Relaxed structures from a DFT study of the reaction W-O + H2S → W-SH + H-O of one molecule with one W-O bond in amorphous WO3

They can include metastable forms, forms that only their symmetry keeps from distorting, and reference structures, such as a clean host or a free molecule. Many lattices were held, and may come from another functional. Learned potentials proposed many of the starting structures, and made any amorphous part.

A cell of the film with the gas or its products, at a minimum along the reaction's path (2 H, 81 O, 1 S and 27 W atoms), relaxed in r2SCAN+rVV10:
111
Lattice="12.829 -0.6131 0.3698 -0.6221 13.4066 -0.1375 0.381 -0.1346 13.0715" pbc="T T T"
O 5.041 0.029 0.169
O 6.394 2.202 0.236
O 1.387 8.792 0.436
O 5.026 10.631 0.439
O 8.964 1.405 0.565
W 10.337 0.116 0.727
W 7.974 3.014 0.79
O 8.851 7.309 0.76
O -0.218 10.904 1.029
O 1.953 6.17 1.1
W 10.157 8.365 1.065
O 6.216 7.439 1.289
O 10.912 12.218 1.325
O 3.847 8.382 1.378
O 6.983 4.563 1.547
O 2.824 11.711 1.469
W 5.686 1.156 1.797
W 2.207 7.69 1.818
O 8.302 12.414 1.778
O 9.693 9.816 2.046
O 7.017 10.019 2.15
O 9.326 3.447 2.215
W 5.481 9.033 2.245
O 11.025 7.502 2.408
O 10.67 0.989 2.544
O 4.285 2.05 2.526
W 6.487 6.044 2.473
O 4.969 13.023 2.5
O 7.104 1.842 2.593
W 11.493 11.221 2.817
O 0.767 8.347 2.855
O 4.451 10.354 3.032
W 8.168 11.251 3.123
O -0.203 12.884 3.146
O 4.97 5.515 3.321
W 3.208 11.746 3.351
W 10.261 2.476 3.451
O 7.781 6.335 3.549
O 2.912 7.105 3.473
O 3.095 0.104 3.592
O 5.67 8.122 3.69
O 11.755 9.61 3.808
O 9.939 11.667 3.77
O 1.885 10.83 3.894
O 11.793 3.262 4.079
W 12.018 7.797 4.191
O 7.132 12.082 4.184
W 3.357 1.803 4.318
W 3.247 5.502 4.424
O 12.082 5.888 4.351
O 3.703 3.619 4.461
O 1.505 5.075 4.454
O 8.187 9.675 4.497
O 1.643 1.942 4.838
O 9.259 2.079 4.764
O 4.162 12.182 4.939
O 10.184 7.65 5
O -0.19 8.607 5.459
W 12.294 4.49 5.565
O 11.888 0.421 5.686
O 4.283 1.224 5.68
W 8.834 8.59 5.749
O 3.723 9.255 5.852
O 3.616 6.03 5.989
O 0.163 3.581 6.182
O 10.722 4.481 6.238
O 11.671 10.748 6.212
W 0.269 1.736 6.28
O 7.643 7.511 6.331
O 0.179 6.301 6.519
O 2.059 11.379 6.691
W 4.377 12.881 6.662
O 6.507 0.207 7.029
O 1.356 0.478 7.037
O 9.456 9.533 7.196
W 3.057 9.986 7.234
H 9.386 6.339 7.49
O 1.607 8.716 7.47
O 4.588 11.25 7.468
W 0.02 7.834 7.574
W 11.12 10.454 7.787
O 3.786 0.126 8.049
O 9.998 12.09 7.994
O 11.794 8.757 8.219
O 12.121 1.239 8.334
O -0.276 11.901 8.277
S 10.324 6.101 8.426
W 1.46 12.759 8.441
O 3.71 9.258 8.935
O 0.134 7.167 9.137
W 11.026 0.065 9.247
H 9.924 7.124 9.206
O 2.22 11.349 9.301
O 1.719 0.441 9.832
O 9.596 0.834 9.763
O 10.262 10.257 9.896
O 11.165 12.676 10.504
W 3.166 9.845 10.602
O 1.372 9.277 10.871
O 4.396 11.252 11.081
O 3.91 8.627 11.536
W 10.67 10.85 11.506
O 12.413 10.579 11.884
O 2.38 10.97 12.29
O 9.554 12.152 12.331
O 8.9 3.73 12.502
O 10.071 9.495 12.499
W 0.734 9.862 12.601
O 11.921 0.838 12.946
W 4.197 11.603 12.942
O 12.094 8.111 12.955

A cell of the film with the gas or its products, at a minimum along the reaction's path (2 H, 81 O, 1 S and 27 W atoms), relaxed in r2SCAN+rVV10:
111
Lattice="12.829 -0.6131 0.3698 -0.6221 13.4066 -0.1375 0.381 -0.1346 13.0715" pbc="T T T"
O 5.014 0.03 0.171
O 6.375 2.198 0.222
O 1.351 8.789 0.445
O 5.008 10.632 0.448
O 8.945 1.412 0.56
W 10.32 0.122 0.727
W 7.951 3.016 0.779
O 8.812 7.328 0.751
O -0.248 10.9 1.035
O 1.921 6.177 1.146
W 10.125 8.376 1.057
O 6.174 7.453 1.274
O 10.9 12.233 1.328
O 3.8 8.407 1.413
O 6.944 4.567 1.518
O 2.806 11.711 1.481
W 5.664 1.163 1.789
O 8.282 12.424 1.774
W 2.164 7.703 1.856
O 9.673 9.831 2.04
O 9.296 3.459 2.208
W 5.457 9.044 2.247
O 7.003 10.021 2.168
W 6.447 6.047 2.446
O 10.989 7.503 2.395
O 10.643 1.003 2.541
O 4.262 2.058 2.516
O 4.955 13.036 2.501
O 7.08 1.861 2.582
W 11.469 11.224 2.818
O 0.712 8.351 2.873
O 4.448 10.375 3.045
W 8.148 11.267 3.125
O -0.212 12.868 3.152
O 4.926 5.526 3.296
W 10.228 2.487 3.447
W 3.194 11.753 3.363
O 7.739 6.329 3.523
O 2.878 7.131 3.511
O 3.08 0.109 3.591
O 5.642 8.125 3.687
O 11.699 9.605 3.817
O 9.922 11.695 3.763
O 1.876 10.83 3.906
O 11.761 3.265 4.083
W 11.945 7.793 4.198
O 7.108 12.099 4.18
W 3.338 1.812 4.311
O 1.484 5.071 4.449
W 3.225 5.508 4.426
O 12.05 5.881 4.352
O 3.689 3.627 4.456
O 8.22 9.72 4.519
O 1.62 1.953 4.813
O 9.224 2.087 4.758
O 4.144 12.201 4.949
O 10.108 7.605 4.961
W 12.284 4.488 5.563
O 11.876 0.418 5.67
O 4.254 1.237 5.682
O 12.558 7.99 5.842
W 8.795 8.58 5.754
O 3.749 9.288 5.841
O 3.595 6.02 5.997
O 0.156 3.579 6.181
O 11.657 10.735 6.217
W 0.258 1.733 6.264
O 10.724 4.472 6.272
O 7.505 7.596 6.269
O 0.181 6.302 6.508
O 2.05 11.387 6.703
W 4.358 12.905 6.671
O 6.484 0.241 7.037
O 1.356 0.487 7.018
O 9.473 9.474 7.215
W 3.063 9.998 7.224
O 1.63 8.707 7.428
O 4.58 11.274 7.477
W 0.039 7.832 7.57
W 11.113 10.444 7.794
O 9.966 12.068 7.981
O 3.767 0.143 8.058
S 10.24 6.463 8.135
O 12.101 1.223 8.316
O 11.852 8.785 8.265
O -0.302 11.943 8.273
W 1.438 12.779 8.449
H 10.334 5.202 8.587
O 3.687 9.283 8.938
O 0.171 7.137 9.117
W 10.999 0.053 9.222
O 2.187 11.38 9.33
H 10.155 7.012 9.361
O 9.57 0.84 9.716
O 1.687 0.478 9.822
O 10.252 10.256 9.892
O 11.123 12.684 10.497
W 3.14 9.859 10.608
O 1.346 9.285 10.875
O 4.372 11.261 11.091
O 3.883 8.637 11.537
W 10.649 10.857 11.503
O 12.388 10.591 11.89
O 2.357 10.97 12.301
O 9.535 12.158 12.335
O 8.88 3.731 12.488
O 10.042 9.503 12.492
W 0.709 9.859 12.607
O 11.9 0.846 12.941
O 12.062 8.116 12.947
W 4.174 11.602 12.954

A cell of the film with the gas or its products, at a minimum along the reaction's path (2 H, 81 O, 1 S and 27 W atoms), relaxed in r2SCAN+rVV10:
111
Lattice="12.829 -0.6131 0.3698 -0.6221 13.4066 -0.1375 0.381 -0.1346 13.0715" pbc="T T T"
O 5.032 0.039 0.193
O 6.44 2.15 0.245
O 5.099 10.688 0.433
O 1.453 8.758 0.469
O 9.013 1.327 0.566
W 10.4 0.058 0.745
W 8.039 2.93 0.782
O 8.871 7.283 0.781
W 10.179 8.346 1.047
O -0.163 10.87 1.02
O 2.124 6.15 1.071
O 10.96 12.145 1.314
O 6.265 7.373 1.539
O 3.957 8.395 1.464
O 2.86 11.673 1.474
O 7.046 4.463 1.566
W 5.722 1.128 1.82
W 2.298 7.675 1.803
O 8.33 12.363 1.81
O 9.723 9.769 2.073
O 9.395 3.38 2.204
O 7.073 9.929 2.285
O 11.098 7.471 2.354
W 5.528 8.986 2.477
O 4.992 12.995 2.519
O 10.729 0.919 2.555
O 7.168 1.78 2.593
O 4.354 2.05 2.583
W 6.549 5.883 2.565
W 11.575 11.174 2.821
O 0.825 8.216 2.881
O 4.494 10.357 3.096
O -0.129 12.861 3.124
W 8.262 11.211 3.157
W 3.2 11.747 3.349
O 5.009 5.444 3.388
W 10.324 2.417 3.452
O 2.993 7.072 3.48
O 3.111 0.099 3.596
O 7.778 6.163 3.722
O 11.835 9.569 3.784
O 10.022 11.644 3.777
O 1.887 10.806 3.876
O 5.713 8.174 3.983
O 11.855 3.199 4.081
W 12.046 7.727 4.142
O 7.217 11.991 4.249
W 3.392 1.79 4.356
O 12.013 5.84 4.373
O 3.703 3.609 4.518
O 1.5 5.101 4.497
W 3.242 5.491 4.466
O 8.424 9.644 4.628
O 1.667 1.93 4.848
O 9.314 2.02 4.758
O 10.149 7.665 4.834
O 4.143 12.148 4.949
W 12.262 4.442 5.604
H 6.598 7.725 5.628
O 4.297 1.188 5.716
O 11.965 0.38 5.812
O 12.572 7.979 5.81
W 8.949 8.511 5.869
O 3.566 9.18 5.876
O 3.637 6.033 6.024
O 0.215 3.593 6.228
O 10.673 4.316 6.206
O 11.704 10.886 6.179
W 0.359 1.75 6.348
O 7.352 7.693 6.26
O 0.045 6.298 6.546
O 2.021 11.382 6.723
W 4.393 12.773 6.693
O 6.551 0.047 7.035
O 1.522 0.571 7.103
O 9.485 9.684 7.146
W 2.909 9.914 7.264
O 1.456 8.699 7.543
O 4.542 11.134 7.459
S 10.081 6.779 7.618
W 11.158 10.618 7.76
W 12.617 7.249 7.915
O 3.873 0.07 8.121
O 9.993 12.216 8.082
O 11.837 8.98 8.206
O -0.274 12.106 8.279
O 12.263 1.251 8.434
W 1.523 12.785 8.506
H 9.746 7.394 8.767
O 3.671 9.201 8.932
O 2.195 11.297 9.317
W 11.146 0.121 9.368
O 12.551 6.606 9.485
O 1.846 0.442 9.934
O 9.777 0.963 9.931
O 10.268 10.298 9.913
W 3.21 9.808 10.611
O 11.26 12.661 10.607
O 1.433 9.188 10.895
O 4.417 11.245 11.07
O 3.994 8.612 11.54
W 10.726 10.837 11.515
O 12.478 10.511 11.867
O 2.42 10.916 12.295
O 9.583 12.105 12.355
O 8.954 3.66 12.498
O 10.137 9.463 12.511
W 0.772 9.819 12.588
W 4.235 11.598 12.936
O 11.974 0.795 12.969
O 12.146 8.066 12.957

A cell of the film after the gas was taken out (81 O and 27 W atoms), relaxed in r2SCAN+rVV10:
108
Lattice="12.829 -0.6131 0.3698 -0.6221 13.4066 -0.1375 0.381 -0.1346 13.0715" pbc="T T T"
O 4.986 0.09 0.167
O 6.426 2.183 0.215
O 1.424 8.768 0.411
O 5.049 10.716 0.434
O 8.999 1.387 0.567
W 10.384 0.101 0.714
W 8.003 2.991 0.785
O 8.816 7.318 0.775
O -0.159 10.915 1.014
O 2.133 6.154 1.07
W 10.15 8.337 1.085
O 6.181 7.432 1.348
O 10.97 12.228 1.325
O 3.857 8.484 1.43
O 6.981 4.534 1.531
O 2.826 11.734 1.479
W 5.673 1.195 1.788
W 2.247 7.686 1.8
O 8.352 12.417 1.779
O 9.731 9.834 2.017
O 7.061 10.015 2.127
O 9.337 3.433 2.224
W 5.515 9.055 2.293
O 10.736 1.009 2.514
O 4.268 2.081 2.523
W 6.486 6.001 2.474
O 10.953 7.475 2.459
O 4.978 13.061 2.485
O 7.091 1.883 2.586
O 0.703 8.193 2.762
W 11.539 11.212 2.812
O 4.525 10.438 3.044
W 8.213 11.239 3.111
O -0.167 12.869 3.167
O 4.968 5.536 3.348
W 3.235 11.769 3.348
W 10.263 2.453 3.458
O 7.777 6.304 3.549
O 2.923 7.153 3.487
O 3.098 0.123 3.602
O 5.693 8.21 3.767
O 11.816 9.586 3.771
O 9.985 11.656 3.759
O 1.944 10.803 3.885
O 11.75 3.275 4.152
W 12.039 7.778 4.21
O 7.17 12.054 4.178
W 3.328 1.831 4.309
O 3.631 3.654 4.434
W 3.208 5.544 4.443
O 11.984 5.883 4.436
O 1.464 5.156 4.502
O 8.25 9.652 4.465
O 9.227 1.995 4.723
O 1.615 1.932 4.856
O 4.181 12.246 4.946
O 10.273 7.722 5.144
O 0.022 8.629 5.387
W 12.217 4.488 5.65
O 11.823 0.485 5.652
O 4.272 1.289 5.674
W 8.808 8.587 5.776
O 3.801 9.24 5.92
O 3.598 6.05 6.011
O 0.16 3.585 6.216
O 7.586 7.495 6.231
O 11.466 10.724 6.165
W 0.224 1.728 6.269
O 10.672 4.451 6.359
O 0.108 6.347 6.568
O 2.093 11.349 6.661
W 4.361 12.96 6.657
O 1.232 0.379 6.993
O 6.461 0.335 7.055
O 9.275 9.559 7.268
W 3.16 10.034 7.278
W 0.108 7.923 7.538
O 4.627 11.333 7.479
O 1.69 8.768 7.606
W 11.001 10.391 7.762
O 3.696 0.137 8.003
O 11.583 8.566 7.982
O 9.98 12.073 7.999
O -0.288 11.687 8.194
O 12.082 1.234 8.327
W 1.403 12.671 8.367
O 3.825 9.298 8.969
O -0.04 7.26 9.097
O 2.238 11.31 9.244
W 11.007 0.049 9.253
O 1.606 0.33 9.759
O 9.582 0.791 9.82
O 10.278 10.206 9.867
O 11.177 12.619 10.461
W 3.21 9.857 10.622
O 1.416 9.268 10.87
O 4.398 11.296 11.08
W 10.674 10.794 11.488
O 3.959 8.656 11.57
O 12.416 10.532 11.868
O 2.391 10.97 12.291
O 9.601 12.116 12.332
O 8.937 3.72 12.509
O 10.073 9.445 12.474
W 0.753 9.841 12.597
O 11.945 0.819 12.898
W 4.19 11.648 12.945
O 12.109 8.094 13.007

A cell of the film with the gas or its products, at a minimum along the reaction's path (2 H, 81 O, 1 S and 27 W atoms), relaxed in r2SCAN+rVV10:
111
Lattice="13.3709 -1.4436 -0.6375 -1.4466 11.2492 -0.8458 -0.6031 -0.8131 14.2125" pbc="T T T"
O 10.264 9.282 -0.818
W 4.988 8.275 -0.666
O 1.671 6.663 -0.588
O 6.801 4.416 -0.518
O -0.285 8.374 -0.215
O 12.03 4.606 -0.126
O 5.768 6.94 0.014
W 1.468 8.787 -0.047
O 3.35 8.409 0.214
O 5.853 9.699 0.156
W 7.16 0.273 0.354
O 1.468 10.511 0.528
O 4.471 2.735 0.602
O 1.96 1.868 0.659
W 3.708 1.131 1.208
O 5.367 0.408 1.307
O 8.025 1.097 1.552
O 1.344 8.235 1.943
O 6.135 7.19 2.745
O 3.363 1.385 2.957
O 3.371 9.723 3.233
W 1.761 9.202 3.409
O 0.738 10.716 3.519
W 6.079 6.92 4.417
O 3.059 3.305 4.496
O 4.329 5.86 4.549
W 2.425 1.373 4.747
O 6.785 5.202 4.699
O 1.594 8.245 4.928
O 0.799 1.811 5.001
O 7.638 7.706 5.062
O 5.017 8.398 5.151
W 3.499 4.629 5.587
O 1.92 5.714 5.568
O -0.518 6.854 6.048
O 7.75 3.024 6.164
O 3.188 1.22 6.276
O 5.088 4.082 6.36
W 7.01 4.51 6.5
W 1.091 7.106 6.517
O 8.421 5.752 6.624
O 5.864 6.602 6.765
O 3.202 7.518 7.03
W 8.043 7.622 6.974
W 4.848 8.206 6.991
O 9.568 8.357 7.124
O 2.654 4.11 7.228
O 6.765 8.906 7.258
O 0.798 8.824 7.414
O 4.42 9.936 7.563
O 8.064 0.26 7.8
H 9.457 1.403 8.091
O 1.138 6.025 8.085
O 7.063 4.499 8.414
O 11.917 4.558 8.403
S 10.029 2.571 8.494
W -0.035 9.966 8.595
H 11.25 2.041 8.696
O 0.237 -0.227 8.814
O 0.427 3.435 8.779
W 1.815 4.421 8.85
O 7.703 6.996 8.803
O 5.047 7.786 8.996
W 6.979 0.117 9.117
O 5.277 1.171 9.06
O -1.277 8.657 9.195
O 2.765 0.176 9.262
O 3.084 2.969 9.45
O 9.633 5.531 9.546
O 3.33 5.674 9.501
W 11.409 5.765 9.5
O 7.577 1.817 9.836
W 7.492 5.562 9.941
W 3.797 1.436 10.085
W 4.266 6.943 10.339
O 5.749 5.64 10.429
O 2.86 8.259 10.373
O 0.594 9.958 10.364
O 7.737 -0.7 10.493
O 9.977 0.714 10.797
O 1.436 4.742 10.847
O 8.026 4.036 10.893
W 8.937 2.38 10.959
O 10.93 7.48 10.991
O 8.597 9.189 10.965
O 4.461 -0.202 11.189
W 2.26 9.752 11.333
O 7.909 6.673 11.44
O 4.94 2.376 11.454
O 2.482 1.507 11.566
O 10.402 3.373 11.639
O -1.158 6.554 11.667
O 5.174 7.704 11.84
W 9.42 7.707 11.885
W 9.358 -0.378 12.194
O 3.246 6.232 12.158
O -0.066 0.588 12.443
O 8.352 1.557 12.418
O 1.155 8.419 12.454
O 3.585 9.535 12.544
W 2.01 4.794 12.552
W 11.184 4.756 12.703
O 9.804 5.85 12.911
W 1.342 1.338 13.02
O 0.993 3.167 13.025
O 3.478 3.859 13.159
O 7.843 -0.871 13.259
W 4.951 2.54 13.282
O 2.852 -0.155 13.436
O 10.441 0.052 13.419
O 5.836 0.909 13.562

A cell of the film with the gas or its products, at a minimum along the reaction's path (2 H, 81 O, 1 S and 27 W atoms), relaxed in r2SCAN+rVV10:
111
Lattice="13.3709 -1.4436 -0.6375 -1.4466 11.2492 -0.8458 -0.6031 -0.8131 14.2125" pbc="T T T"
O 10.248 9.256 -0.816
W 4.957 8.275 -0.665
O 1.63 6.664 -0.639
O 10.879 0.786 -0.544
O 6.769 4.448 -0.527
O 11.999 4.604 -0.179
O -0.307 8.394 -0.237
W 1.444 8.81 -0.07
O 5.727 6.937 0.021
O 3.306 8.397 0.201
O 5.783 9.695 0.204
W 7.034 0.282 0.459
O 1.426 10.535 0.497
O 1.887 1.882 0.591
O 4.422 2.747 0.587
W 3.602 1.174 1.17
O 5.287 0.437 1.336
O 7.955 1.071 1.639
O 1.3 8.27 1.928
O 6.189 7.245 2.742
O 3.231 1.426 2.908
O 3.365 9.721 3.184
W 1.753 9.217 3.395
O 2.193 -0.507 4.389
W 6.117 6.963 4.411
O 3.123 3.309 4.489
O 4.383 5.878 4.521
O 6.85 5.255 4.686
W 2.481 1.389 4.79
O 1.612 8.251 4.91
O 7.659 7.768 5.078
O 5.024 8.424 5.14
O 0.897 1.842 5.214
O 1.978 5.718 5.541
W 3.568 4.641 5.569
O -0.484 6.816 5.978
O 7.854 3.081 6.139
O 3.388 1.203 6.234
O 5.166 4.093 6.317
W 7.08 4.548 6.477
W 1.109 7.085 6.485
O 8.461 5.816 6.632
O 5.879 6.636 6.751
O 3.203 7.538 7.023
W 8.048 7.679 6.992
W 4.846 8.228 6.978
O 2.74 4.132 7.211
O 9.556 8.445 7.178
O 6.756 8.943 7.274
O 0.773 8.797 7.397
O 4.427 9.962 7.537
O 8.123 0.28 7.791
H 9.371 1.6 8.041
O 1.152 5.995 8.043
O 11.917 4.703 8.306
O 7.08 4.531 8.393
W -0.033 9.987 8.54
O 0.293 -0.19 8.689
S 10.208 2.464 8.688
O 0.507 3.37 8.703
W 1.849 4.406 8.819
O 7.69 7.029 8.803
O 5.31 1.167 9.045
O 5.047 7.809 8.991
W 7.028 0.113 9.101
O 2.8 0.176 9.227
O -1.333 8.776 9.179
O 3.136 2.977 9.433
O 9.616 5.574 9.52
O 3.345 5.691 9.489
W 11.389 5.84 9.46
O 7.592 1.81 9.805
W 7.514 5.573 9.925
W 3.833 1.43 10.054
H 10.766 0.251 10.186
W 4.288 6.946 10.331
O 0.613 9.964 10.318
O 5.763 5.657 10.422
O 2.872 8.272 10.372
O 7.767 -0.697 10.488
W 9.059 2.45 10.728
O 1.434 4.738 10.803
O 10.165 0.615 10.856
O 8.047 4.037 10.864
O 10.907 7.523 10.967
O 8.596 9.272 10.976
O 4.474 -0.185 11.189
W 2.251 9.758 11.306
O 7.91 6.698 11.426
O 2.466 1.515 11.51
O 4.946 2.374 11.455
O 10.442 3.395 11.563
O -1.169 6.604 11.608
W 9.39 7.774 11.846
O 5.163 7.711 11.86
O 3.23 6.234 12.143
O 8.516 1.444 12.219
O -0.096 0.613 12.323
W 9.23 -0.361 12.384
O 1.128 8.434 12.432
W 1.991 4.804 12.514
O 3.538 9.546 12.565
W 11.188 4.788 12.666
W 1.311 1.345 12.933
O 9.793 5.843 12.867
O 0.965 3.168 12.971
O 3.448 3.856 13.138
O 7.722 -0.908 13.317
W 4.934 2.557 13.274
O 2.812 -0.13 13.398
O 5.832 0.939 13.616

A cell of the film after the reaction (2 H, 81 O, 1 S and 27 W atoms), relaxed in r2SCAN+rVV10:
111
Lattice="13.3709 -1.4436 -0.6375 -1.4466 11.2492 -0.8458 -0.6031 -0.8131 14.2125" pbc="T T T"
O 10.263 9.268 -0.825
W 4.961 8.29 -0.661
O 1.635 6.683 -0.63
O 10.873 0.784 -0.54
O 6.78 4.465 -0.531
O -0.303 8.414 -0.261
O 12.017 4.645 -0.153
W 1.445 8.827 -0.075
O 5.73 6.952 0.026
O 3.31 8.417 0.201
O 5.793 9.711 0.201
W 7.046 0.298 0.456
O 1.433 10.552 0.494
O 1.902 1.9 0.599
O 4.436 2.763 0.594
W 3.616 1.189 1.175
O 5.302 0.451 1.338
O 7.98 1.085 1.627
O 1.293 8.283 1.92
O 6.166 7.247 2.742
O 3.247 1.435 2.915
O 3.349 9.736 3.186
W 1.737 9.229 3.391
O 2.173 -0.497 4.376
W 6.096 6.967 4.411
O 3.081 3.326 4.483
O 4.354 5.888 4.52
O 6.816 5.254 4.687
W 2.428 1.405 4.766
O 1.595 8.264 4.907
O 0.824 1.853 5.117
O 7.644 7.762 5.073
O 5.012 8.431 5.145
O 1.949 5.737 5.548
W 3.532 4.655 5.564
O -0.504 6.853 6.003
O 7.804 3.078 6.139
O 3.27 1.236 6.252
O 5.123 4.104 6.324
W 7.043 4.548 6.482
W 1.095 7.115 6.495
O 8.435 5.806 6.628
O 5.862 6.637 6.754
O 3.193 7.55 7.027
W 8.039 7.671 6.986
W 4.84 8.234 6.984
O 2.695 4.135 7.207
O 9.553 8.424 7.172
O 6.752 8.941 7.271
O 0.776 8.831 7.395
O 4.422 9.965 7.553
O 8.084 0.269 7.746
O 1.147 6.026 8.056
O 11.896 4.701 8.284
O 7.063 4.532 8.4
W -0.033 10.007 8.557
O 0.287 -0.155 8.742
S 10.16 2.394 8.657
O 0.471 3.426 8.754
W 1.844 4.432 8.825
O 7.676 7.029 8.8
O 5.32 1.198 9.045
O 5.047 7.811 8.995
W 7.028 0.128 9.071
H 11.42 2.539 9.109
O 2.811 0.192 9.227
O -1.318 8.772 9.178
O 3.125 2.994 9.432
W 11.382 5.839 9.446
O 9.607 5.587 9.508
O 3.335 5.703 9.495
O 7.63 1.862 9.748
W 7.511 5.577 9.927
H 10.665 0.207 10.134
W 3.836 1.45 10.052
W 4.291 6.951 10.339
O 0.613 9.988 10.326
O 5.758 5.66 10.43
O 2.878 8.288 10.373
O 7.799 -0.65 10.464
W 9.056 2.446 10.733
O 1.434 4.762 10.82
O 10.203 0.626 10.878
O 8.064 4.049 10.866
O 10.907 7.526 10.953
O 8.593 9.271 10.975
O 4.477 -0.167 11.186
W 2.263 9.773 11.307
O 7.907 6.707 11.423
O 2.47 1.533 11.51
O 4.949 2.393 11.456
O 10.442 3.386 11.603
O -1.181 6.598 11.593
W 9.397 7.772 11.844
O 5.166 7.726 11.861
O 3.237 6.249 12.149
O 8.519 1.454 12.222
O -0.083 0.62 12.336
W 9.237 -0.361 12.378
O 1.139 8.453 12.428
W 1.995 4.818 12.527
O 3.548 9.564 12.563
W 11.185 4.788 12.666
W 1.323 1.358 12.939
O 9.796 5.857 12.86
O 0.972 3.183 12.98
O 3.456 3.872 13.147
O 7.718 -0.899 13.299
W 4.942 2.574 13.276
O 2.826 -0.11 13.401
O 5.841 0.956 13.616

A cell of the film after the gas was taken out (81 O and 27 W atoms), relaxed in r2SCAN+rVV10:
108
Lattice="13.3709 -1.4436 -0.6375 -1.4466 11.2492 -0.8458 -0.6031 -0.8131 14.2125" pbc="T T T"
O 10.384 9.32 -0.9
W 4.947 8.26 -0.655
O 1.62 6.646 -0.624
O 6.756 4.406 -0.494
O -0.322 8.36 -0.27
O 11.956 4.587 -0.207
W 1.427 8.783 -0.061
O 5.718 6.927 0.041
O 3.294 8.391 0.208
O 5.802 9.69 0.165
W 7.103 0.261 0.348
O 1.419 10.508 0.508
O 1.916 1.857 0.621
O 4.416 2.736 0.608
W 3.654 1.133 1.198
O 5.316 0.404 1.305
O 8.015 1.082 1.512
O 1.273 8.245 1.925
O 6.25 7.23 2.797
O 3.302 1.393 2.939
O 3.408 9.64 3.133
W 1.789 9.182 3.384
O 2.271 -0.523 4.424
O 3.184 3.299 4.508
W 6.16 6.96 4.468
O 4.418 5.88 4.569
W 2.566 1.373 4.822
O 6.875 5.245 4.755
O 1.667 8.218 4.898
O 7.705 7.748 5.145
O 5.075 8.432 5.182
O 0.984 1.818 5.269
W 3.592 4.637 5.598
O 1.999 5.705 5.556
O -0.459 6.847 5.979
O 7.86 3.072 6.211
O 3.493 1.192 6.254
O 5.172 4.101 6.384
W 7.093 4.539 6.546
W 1.139 7.085 6.49
O 8.476 5.795 6.717
O 5.906 6.647 6.808
O 3.236 7.542 7.038
W 4.878 8.241 7.02
W 8.069 7.668 7.067
O 2.726 4.116 7.223
O 9.596 8.387 7.27
O 6.791 8.955 7.326
O 0.845 8.806 7.377
O 8.004 0.316 7.641
O 4.464 9.981 7.581
O 1.134 5.997 8.054
O 11.715 4.338 8.344
O 7.069 4.513 8.47
W -0.037 9.865 8.601
O 0.481 3.367 8.693
W 1.827 4.392 8.822
O 0.246 -0.298 8.863
O 7.689 7.02 8.869
W 7.035 0.196 9.028
O 5.039 7.823 9.03
O 5.358 1.226 9.107
O -1.224 8.467 9.113
O 2.804 0.134 9.235
O 3.1 2.943 9.437
W 11.339 5.613 9.405
O 3.33 5.682 9.483
O 9.554 5.438 9.582
O 7.839 1.928 9.67
W 7.461 5.568 9.995
W 3.793 1.401 10.066
W 4.239 6.948 10.342
O 7.82 -0.576 10.436
O 2.818 8.254 10.368
O 0.549 9.942 10.357
O 5.712 5.657 10.457
O 1.426 4.718 10.807
O 9.933 0.863 10.925
O 10.886 7.45 10.864
O 8.593 9.243 10.939
W 8.795 2.422 11.132
O 7.875 4.07 11.063
O 4.44 -0.217 11.192
W 2.235 9.743 11.336
O 2.461 1.488 11.526
O 4.918 2.365 11.472
O 10.333 3.424 11.543
O 7.888 6.728 11.463
O -1.18 6.51 11.58
W 9.436 7.735 11.827
O 5.136 7.699 11.864
W 9.272 -0.381 12.181
O 3.21 6.223 12.151
O -0.093 0.568 12.405
O 1.118 8.416 12.441
O 8.116 1.611 12.518
W 1.973 4.782 12.524
W 11.155 4.768 12.639
O 3.537 9.511 12.554
O 9.796 5.882 12.867
W 1.314 1.322 12.979
O 0.959 3.149 12.982
O 7.737 -0.904 13.196
O 3.433 3.856 13.16
W 4.903 2.54 13.291
O 2.822 -0.157 13.414
O 10.255 0.061 13.487
O 5.763 0.894 13.577
